First-principles data

formula  space group  system  method  remark  result
Co3PtNi2  I41/amd  (001) surface, 10.5 Å film  r²SCAN  -  work function φ 4.61 eV
MoV$_{3}$  Fm$\bar{3}$m, no. 225  neutral vanadium-site vacancy (v$_{V}$) (next to 8 V), 32-atom supercell  mBEEF  -  average DOS within approximately ±0.4 eV of the Fermi level 1.319 states/eV per atom
Hf$_{3}$Ba$_{2}$O$_{8}$  C2/m, no. 12  -  r²SCAN  -  average distance d$_{avg}$ from Hf to the 6 nearest atoms 2.098 Å
CdI2-type HfTe$_{2}$  -  -  HSE  doubtful  average DOS within approximately ±0.4 eV of the Fermi level 0.128 states/eV per atom
Ni3Sn-type InTi$_{3}$  -  Cd replacing In (CdIn), site fraction 1/6  MS-B86bl  -  average DOS within approximately ±0.4 eV of the Fermi level 1.232 states/eV per atom
Hg$_{3}$SnSe$_{4}$  I$\bar{4}$2m, no. 121  -  r²SCAN  -  cell volume per atom 31.5 A^3/atom
Pd$_{3}$Ni$_{2}$Fe$_{3}$  Cmmm, no. 65  -  GGA-PBEsol  -  average distance d$_{avg}$ from Ni to the 12 nearest atoms 2.604 Å
Pt$_{3}$RhSb$_{8}$  R$\bar{3}$, no. 148  neutral Sb-site vacancy (VSb) (next to 3 Pt and 1 Sb), pure-element reservoirs, 24-atom supercell  PET-OMAD-S (machine-learned potential)  -  E$_{form}$ 2.88 eV
orthorhombic ZnSiN$_{2}$  -  Fe replacing Si (FeSi), site fraction 1/8  HSE  -  calculated largest gap near E$_{F}$ 1.954 eV; calculated E$_{LUMO}$ − E$_{HOMO}$ 1.001 eV; net spin magnetisation per cell 4 Bohr magnetons; maximum spin magnetic moment on a single atom 3.386 Bohr magnetons
MnTaTi  I4mm, no. 107  -  HSE  -  average DOS within approximately ±0.2 eV of the Fermi level 0.643 states/eV per atom; average electron speed at the Fermi level 3.961 10⁵ m/s
AlB2-type TaB$_{2}$  -  (10$\bar{1}$1)-oriented surface, slab thickness = 12.4 Å  HSE  doubtful: it includes the strain energy of another functional's geometry  surface energy γ 1.62 J/m^2
TiPt$_{3}$TeSe$_{7}$  Cm, no. 8  two-dimensional structure, thickness of 2 layers  r²SCAN+D3(BJ)  -  average nearest-neighbor distance ⟨d$_{NN}$⟩ 2.495 Å; thickness d from the bottommost to the topmost atom 9.106 Å; mean interlayer d-spacing 5.930 Å